compound & system & method & remark & result \\
\hline
CH3C(O)CC(CH2)O adsorbed on Mo(110) & - & rev-vdW-DF2 & this method missed its lab check & formation energy taking CH4(g), H2O(g) and H2(g) as reference states 2.91 eV \\
N on O's site in amorphous In-Ga oxide (In:Ga = 1:2) & at an O site originally bonded to Ga at 1.84 Å, Ga at 1.88 Å, In at 2.17 Å, Fermi level at the conduction band minimum, against ½N2 and ½O2 & DD-PBE0 & a learned potential made the glass; not checked against measurements, and a related check on crystals missed; one site in one model; includes a lasting rearrangement of the glass & defect formation energy E^f[X^q] for q = +1 5.95 eV \\
Cl_O in amorphous In-Ga-Zn-O (In:Ga:Zn = 1:3:6) & parent site O, CN = 4: Ga 1.83 Å, Zn 1.94 Å, Zn 1.94 Å, Zn 2.40 Å, Fermi level: CBM, references: ½Cl2, ½O2 & HISS & a learned potential made the glass; not checked against measurements; one site in one model; includes a lasting rearrangement of the glass & defect formation energy E^f[X^q] for q = -1 3.71 eV \\
atomic H adsorbed on Sc/Si-terminated ScSi(010) (axes c < a < b) & - & RPBE//rev-vdW-DF2 & the same calculation in rev-vdW-DF2 missed its lab check & H2(g)-referenced formation energy -0.30 eV \\
O vacancy in the near-interface region of SiO2 on strained Si0.5Ge0.5(001) (matched to Si) & molecular O2 reference state, Fermi level at E_v of Si0.5Ge0.5, site bonded to 2 Si lying 2.7 Å into amorphous SiO2 from interface 1 & HISS & one site in one model; not checked against measurements & E^f (q = +1) 9.09 eV; E^f (q = 0) 5.90 eV \\
SiHOC(CF3)(CHC(CF3)(O)) adsorbate on Ir(211) & - & r²SCAN+rVV10//rev-vdW-DF2 & the same calculation in rev-vdW-DF2 missed its lab check & formation energy w.r.t. H2O(g), CH4(g), SiH4(g), HF(g) and H2(g) 5.31 eV \\
CH3N(CH3)CH2CHN(CH2)CH2 adsorbed on Si-terminated NiSi2(111) & - & rev-vdW-DF2 & this method missed its lab check & formation energy taking CH4(g), NH3(g) and H2(g) as reference states 5.20 eV \\
CH3N(C)CH2C(CH2)O adsorbed on Ni(111) & - & optB88-vdW//rev-vdW-DF2 & the same calculation in rev-vdW-DF2 missed its lab check & energy of formation from CH4(g), NH3(g), H2O(g) and H2(g) 4.90 eV \\
CH adsorbed on the Co/Si-terminated CoSi2(110) surface & - & r²SCAN+rVV10//rev-vdW-DF2 & the same calculation in rev-vdW-DF2 missed its lab check & formation energy w.r.t. CH4(g) + H2(g) 0.97 eV \\
SiH2I/RhSi(011) (MnP-type, Si-terminated, axes b < a < c) & - & rev-vdW-DF2 & this method missed its lab check & formation energy taking SiH4(g), HI(g) and H2(g) as reference states -2.32 eV \\
O-site N in amorphous In-Ga mixed oxide ([In]:[Ga] = 3:1) & parent site O, CN = 4: Ga 1.91 Å, In 2.20 Å, In 2.21 Å, In 2.33 Å, Fermi level: CBM, references: ½N2, ½O2 & HSE06 & a learned potential made the glass; not checked against measurements, and a related check on crystals missed; one site in one model & defect formation energy E^f[X^q] for q = +1 4.96 eV; defect formation energy E^f[X^q] for q = -1 3.70 eV \\
a-In-Ga-Zn-O (In:Ga:Zn = 2:3:1) containing an O_i defect & site with a peroxide configuration at q = 0, one O bonded to two In (2.10, 2.13 Å), the other to Ga (1.91 Å) and In (2.33 Å), E_F at the CBM, referenced to ½O2 & DD-PBE0 & a learned potential made the glass; not checked against measurements, and a related check on crystals missed; a single hole may be bound too weakly; one site in one model; a lower form of another sort isn't counted & defect formation energy E^f[X^q] for q = -1 0.10 eV \\
CH3NC(CH3)NCH adsorbed on Al/Ni-terminated NiAl(110) & - & optB88-vdW//rev-vdW-DF2 & the same calculation in rev-vdW-DF2 missed its lab check & formation energy taking CH4(g), NH3(g) and H2(g) as reference states 4.21 eV \\
O-site Cl in amorphous Ga-Zn mixed oxide ([Ga]:[Zn] = 1:5) & O site, d(O–Ga) = 1.82, 1.84 Å and d(O–Zn) = 1.98 Å in the pristine structure, E_F = E_CBM, chemical potentials from ½Cl2 and ½O2 & r2SCAN & a learned potential made the glass; not checked against measurements; one site in one model; the ion has left its site, so it's more like an interstitial near a neutral vacancy & defect formation energy E^f[X^q] for q = -1 1.98 eV \\
CCHCCHO* on Ru(10-11) & - & optB88-vdW//rev-vdW-DF2 & the same calculation in rev-vdW-DF2 missed its lab check & formation energy taking CH4(g), H2O(g) and H2(g) as reference states 3.66 eV \\
CHNC(CH3)NC adsorbed on Co(0001) & - & RPBE//rev-vdW-DF2 & the same calculation in rev-vdW-DF2 missed its lab check; some starts fell apart, so it may be short-lived & formation energy taking CH4(g), NH3(g) and H2(g) as reference states 7.21 eV \\
Ni(CH3N(CH2)CH2CH(CH3)O)(dmap) adsorbed on Ni-terminated δ-Ni2Si(100) (axes b < a < c) & dmap: 1-dimethylamino-2-propoxide & r²SCAN+rVV10//rev-vdW-DF2 & the same calculation in rev-vdW-DF2 missed its lab check & formation energy w.r.t. Ni(s) + CH4(g) + NH3(g) + H2O(g) + H2(g) 7.58 eV \\
interstitial F in amorphous In-Ga-Zn oxide (In:Ga:Zn = 1:3:2) & at a site where it rests at charge -1 as a fluoride ion, with F bonded to Ga at 1.93 Å, Zn at 2.34 Å, Fermi level at the conduction band minimum, against ½F2 & HSE06 & a learned potential made the glass; not checked against measurements; one site in one model & defect formation energy E^f[X^q] for q = -1 -3.57 eV \\
C on Si's site near the interface of SiO2 on the polar faces of 4H-SiC & 6.4 Å into the 4H-SiC from interface 2, the C face, (000-1), of 4H-SiC against SiO2, at a site bonded to 4 C, Fermi level at the VBM of 4H-SiC, against graphite and Si & r2SCAN & one site in one model; not checked against measurements & E^f (q = 0) 3.85 eV \\
O vacancy capturing one H in amorphous In-Zn-O (In:Zn = 1:2) & averaged over 5 sites coordinated by 1 In and 3 Zn, E_F at the CBM, referenced to ½O2 and ½H2 & HSE06 & a learned potential made the glass; not checked against measurements; some of its traps are shallow in r2SCAN, and may ionise in a larger cell & defect formation energy E^f[X^q] for q = -1 4.21 eV \\
interstitial O near the interface of SiO2 on Si0.75Ge0.25(110) strained to Si & 0.3 Å into the Si0.75Ge0.25 from interface 1, bonded to 2 Si at charge 0, Fermi level at the VBM of Si0.75Ge0.25, against O2 molecules & r2SCAN & one site in one model; not checked against measurements & E^f (q = 0) -4.08 eV \\
Al(CH3CH(CH2)CH3)(N(CH3)2) adsorbed on Al-terminated γ-TiAl(110) & - & rev-vdW-DF2 & this method missed its lab check & formation energy (reference phases: Al(s), CH4(g), NH3(g), H2(g)) 2.21 eV \\
CCHCHC adsorbed on I-precovered Rh(111) with 3.0 I atoms per nm² & periodic surface cell of 1.01 square nanometres & rev-vdW-DF2 & this method missed its lab check on clean surfaces & formation energy w.r.t. CH4(g) + H2(g) 4.16 eV; ΔE_ads relative to the clean surface (positive = weaker adsorption) 0.19 eV \\
BC adsorbed on the Al/Co-terminated CoAl(110) surface & - & optB88-vdW//rev-vdW-DF2 & the same calculation in rev-vdW-DF2 missed its lab check & formation energy taking BH3(g), CH4(g) and H2(g) as reference states 1.32 eV \\